At the DFT (r2SCAN) level, the (111) surface of half-Heusler MgAuSn in F-43m shows a surface formation energy of 0.85 J/m².
According to derived from AMSET without the carriers' screening of phonons (r2SCAN's bands fitted to HSE06's, with spin-orbit coupling), and from the phonons' Boltzmann equation (r2SCAN+rVV10), monoclinic tin hexaselenohypodiphosphate in Pc, monoclinic has a figure of merit zT at 600 K and optimal hole doping, with κ_l scaled from its 300 K value of 0.52.
According to r2SCAN, with independent particles, tetragonal ScTiO in P4/nmm, tetragonal (gap: HSE06) has a layer thickness d (OD = 3, λ = 193 nm) of 87 nm, a n_film(193 nm) of 1.38 and an extinction coefficient κ of the film at a wavelength of 193 nm of 1.25.
At the r2SCAN+U level, triclinic CuCd2(PO4)2 in P-1, triclinic shows a volumetric mass density of 4.83 g/cc and an energy above the lowest-energy combination of other phases of -18 meV atom⁻¹.
At the DFT (r2SCAN) level, tetragonal SrCaZn in P4/nmm, tetragonal shows a r2SCAN square-wire resistivity ρ (w = 8 nm, T = 300 K, any SOC correction included) of 32.9 uOhm cm, a r2SCAN Drude scattering time τ of electrons at 300 K, including any SOC correction of 12.2 fs, a phonon contribution to the resistivity at 77 K from Ziman's formula with the r2SCAN functional and any spin-orbit coupling (SOC) correction of 5.29 uOhm cm, a plasma frequency (r2SCAN, with any SOC correction) of 3.96 eV, a phonon-limited TCR at 300 K (r2SCAN, including any SOC correction) of 0.345 % per K and a ratio of the largest to the smallest principal resistivity of 1.06.
According to DFT (r2SCAN), an orthorhombic Ti4SiN2(023) slab in Cmcm, orthorhombic has an E_vac − E_F of 3.56 eV.
According to r2SCAN, from the Fermi surface, LaZrPd6 in P4/mmm has a mean intraband plasma frequency of 3.77 eV.
At the Boltzmann equation in r2SCAN, with Se's mass set to 127.6 level, tetragonal Cu3Ga3SiSe8 in P-4, tetragonal (temperature: 300, mass of: Se, mass: 127.6) shows a Tr(κ_ph)/3 at T = 300 K from the phonon Boltzmann equation at the r2SCAN level, with one atomic species assigned a different mass of 6.55 W/(m·K), a largest principal value of the r2SCAN BTE lattice thermal conductivity tensor at 300 K with the mass of one element artificially altered of 7.19 W/(m·K), a lattice thermal conductivity along the least conductive direction at 300 K (BTE, r2SCAN, one element's atomic mass modified) of 6.23 W/(m·K), a ratio of κ_ph along the most conductive direction to that along the least conductive at 300 K with one element assigned a different mass (Boltzmann transport, r²SCAN meta-GGA) of 1.15, a direction-averaged κ_L at 300 K without isotope scattering (r2SCAN phonon BTE, modified atomic mass for one element) of 6.68 W/(m·K) and a r²SCAN BTE mode-averaged phonon linewidth normalized by frequency at 300 K with mass substitution on one element of 1.22 %.
According to r2SCAN+rVV10, Bi4GaTe7 in P-3m1 has a bulk elastic modulus of 31 GPa.
According to DFT (r2SCAN), triclinic Co3Ge2Si in P1, triclinic has a bulk elastic modulus of 196 GPa.
At the DFT (r2SCAN) level, a cubic WSi(201) slab in P213, cubic shows an E_vac − E_F of 4.64 eV.
At the DFT (r2SCAN) level, orthorhombic CoPt3O6 in Cmmm, orthorhombic shows a modulus of rigidity (G) of 81 GPa and a modulus of elasticity of 216 GPa.
According to r2SCAN+rVV10, monoclinic Cs2Mg2Te3 in C2/m, monoclinic has a calculated E_P at the smallest direct gap of 0.54 eV.
According to DFT (r2SCAN), trigonal Sc2Zr3N4 in P-3m1, trigonal has a volume per atom of 13.1 A^3/atom.
According to hybrid DFT (HSE06), trigonal InSiO3 in P-31m, trigonal has a calculated electronic band gap of 4.35 eV.
At the DFT (r2SCAN) level, cubic Nd3InC in Pm-3m, cubic shows a volumetric mass density of 6.87 g/cc, an energy above the lowest-energy combination of other phases of -36 meV atom⁻¹ and a DOS at E_F of 0.31 per eV per atom.
At the r2SCAN+rVV10 level, scheelite-type strontium molybdate(VI) in I41/a, tetragonal shows a volumetric mass density of 4.76 g/cc, an energy above the lowest-energy combination of other phases of -245 meV atom⁻¹ and a cohesive energy E_c of 6.01 eV atom⁻¹. Measurements on SrMoO4 (I41/a) find a density of 4.662 g/cm³ (298 K).
According to phonons at Γ and the response to a field (r2SCAN), cubic caesium silver bismuth chloride has a static dielectric constant used in AMSET of 11.1 and an effective polar optical phonon energy of 19 meV.
According to DFT (r2SCAN), NbMo7 in P4/mmm has a net magnetization of 0.00 μB/atom.
At the r2SCAN+rVV10 level, a monoclinic La4AgTe3(121) slab in P2/c, monoclinic shows a surface formation energy of 0.66 J/m².
According to linear response in r2SCAN, LuPdSn in P-62m has a λ of 0.38.
According to r2SCAN+rVV10, tetragonal Cu2HgGeTe4 in I-4, tetragonal has a bulk elastic modulus of 54 GPa.
At the r2SCAN+rVV10 level, tetragonal VZn2 in I4/mmm, tetragonal shows a volumetric mass density of 7.38 g/cc, an energy above the lowest-energy combination of other phases of -22 meV atom⁻¹, a cohesive energy E_c of 2.89 eV atom⁻¹ and a DOS at E_F of 0.31 per eV per atom.
According to DFT (r2SCAN), SrY2S4 in Pnma has an aa component of the lattice thermal conductivity tensor at 300 K (BTE with r2SCAN force constants) of 1.44 W/(m·K), a r2SCAN lattice thermal conductivity κ_L in the b direction at 300 K from the phonon Boltzmann equation of 3.98 W/(m·K), a c-axis κ_lat at 300 K from first-principles Boltzmann transport (r²SCAN) of 2.06 W/(m·K), a mean free path above which phonons carry half of the heat at 300 K (Boltzmann transport, r²SCAN) of 26.0 nm, a directionally averaged lattice thermal conductivity κ_l at 300 K for a monoisotopic composition (Peierls–Boltzmann equation, r2SCAN) of 2.51 W/(m·K) and a relative weight of four-phonon processes in the scattering of heat-conducting phonons at 300 K (r2SCAN Boltzmann transport) of 10.9 %.
At the DFT (r2SCAN) level, trigonal Li2TiN2 in P-3m1, trigonal shows an E_f of -1.23 eV atom⁻¹.
At the r2SCANh level, rhombohedral magnesium zirconium trioxide in R-3, rhombohedral shows a calculated electronic band gap of 6.03 eV.
At the DFT (r2SCAN) level, an orthorhombic Ca3HgO4(001) slab in Pmmn, orthorhombic shows a surface formation energy of 0.56 J/m².
According to DFT (r2SCAN), MoGe2 in Pnma has an rms Fermi velocity of 3.19 10⁵ m/s, an a-axis plasma frequency of 1.26 eV, an intraband plasma frequency for b-axis polarisation of 1.30 eV and an ω_p,c of 1.31 eV.
According to DFT-PBEsol, an orthorhombic AuSi(310) slab in Cmcm, orthorhombic has an E_vac − E_F of 4.66 eV.
At the hybrid DFT (HSE06) level, cubic RhSbSe in P213, cubic shows an electron complexity factor (HSE06) of 2.3, a minimum eigenvalue of the electron effective mass tensor at the HSE06 level of 1.81 m_0, an effective mass m* of electrons along the axis of largest mass from the HSE06 hybrid functional of 1.81 m_0, a smallest HSE06 direct gap between the first and second conduction bands near the band edge of 0.00 eV, an assured electron Fermi-surface complexity factor N_v*K* at the HSE06 level of 2.2 and an assured electron DOS mass m_de calculated with the HSE06 hybrid functional of 3.12 m_0.
At the r2SCAN+rVV10 level, orthorhombic LiSr3Al in Cmcm, orthorhombic shows an E_f of -0.07 eV atom⁻¹.
According to DFT (r2SCAN), the (012) surface of Si2TeS in P21/m (remark: perhaps lowered by a distortion) has a surface formation energy of 0.00 J/m².